formula & space group & functional & net spin moment [μB per atom] \\
\hline
Y₂CoRh & P4/mmm, no. 123 & DFT (r2SCAN) & 0.00 \\
K₄OsO₅ & C2, no. 5 & DFT (r2SCAN) & 0.00 \\